Simulation summary

Within vdW-DF2, NbW2Mo3 (Cmmm) is found to have an electronic DOS in a window of about ±0.2 eV centered on the Fermi energy of 0.509 states/eV per atom.

A (11-20) slab of rhombohedral Ag6Cu (R-3, No. 148) (3.7-Å-thick slab) was studied in r2SCAN+rVV10, where its electronic DOS in a window of about ±0.2 eV centered on the Fermi energy equals 0.279 states/eV per atom.

A (10-10) slab of hexagonal Ca6Pd2Ge (P-62m, No. 189) (13.4-Å-thick slab) was studied in r2SCAN+SOC, where its electronic DOS in a window of about ±0.2 eV centered on the Fermi energy equals 0.732 states/eV per atom.

Within r2SCAN, the (10-10) surface of CrRh2 (P63/mmc) (6.9 Å film) (remark: doubtful) is found to have an electronic DOS in a window of about ±0.2 eV centered on the Fermi energy of 1.070 states/eV per atom, a spin polarization near the Fermi level of 8.70 % and a highest spin moment of any atom of 3.141 Bohr magnetons.

Within rev-vdW-DF2, VRh (P4/mmm) is found to have an electronic DOS in a window of about ±0.2 eV centered on the Fermi energy of 1.095 states/eV per atom and a mean Fermi velocity ⟨vF⟩ of 4.407 10⁵ m/s.

Within PBEsol, YSc2S3 (P-3m1) is found to have an electronic DOS in a window of about ±0.2 eV centered on the Fermi energy of 0.464 states/eV per atom.

A slab cut parallel to the (110) plane of Ru4CuAl5 (around 9 Å thick, {310} surface in the parent cubic setting) was studied in PBEsol, where its electronic DOS in a window of about ±0.2 eV centered on the Fermi energy equals 0.702 states/eV per atom.

The (11-20) surface of CaPtAl2 (R3m) (8.6 Å film) was studied in r2SCAN+SOC, where its electronic DOS in a window of about ±0.2 eV centered on the Fermi energy equals 0.443 states/eV per atom.

A slab cut parallel to the (101) plane of Sc5Pd4Al (approx. thickness: 10 Å, orientation: {510} (parent cubic basis), substitution: Ni for outermost Pd) was studied in PBEsol, where its electronic DOS in a window of about ±0.2 eV centered on the Fermi energy equals 0.861 states/eV per atom.

Within PBEsol, a (0001) slab of trigonal Mn2PtNi9 (P-3m1, No. 164) (18.4-Å-thick slab) is found to have an electronic DOS in a window of about ±0.2 eV centered on the Fermi energy of 1.234 states/eV per atom and a highest spin moment of any atom of 3.684 Bohr magnetons.

Within WC, tetragonal SrScSn (P4/nmm, No. 129) is found to have an electronic DOS in a window of about ±0.2 eV centered on the Fermi energy of 1.461 states/eV per atom.

A (1 0 1) slab of tetragonal Nb4AlB (P4/mcc, No. 124) (3.9-Å-thick slab) was studied in HSE06, where its electronic DOS in a window of about ±0.2 eV centered on the Fermi energy equals 0.542 states/eV per atom.

Mg2LaPd2 (I4/mmm) was studied in r2SCAN, where its electronic DOS in a window of about ±0.2 eV centered on the Fermi energy equals 0.446 states/eV per atom.

Within HSE06, tetragonal VRu3Si2 (P4/mmm, No. 123) is found to have an electronic DOS in a window of about ±0.2 eV centered on the Fermi energy of 0.224 states/eV per atom and a spin polarization near the Fermi level of 59.02 %.

Within r2SCAN+rVV10, a (1 0 0) slab of monoclinic CrP2 (C2/m, No. 12) (14.1-Å-thick slab) is found to have an electronic DOS in a window of about ±0.2 eV centered on the Fermi energy of 0.343 states/eV per atom.

Within MS-PBEl, a (101) film of PtGaSi (about 10 Å thick (on the ordered crystal's own axes)) (remark: doubtful) is found to have an electronic DOS in a window of about ±0.2 eV centered on the Fermi energy of 0.454 states/eV per atom.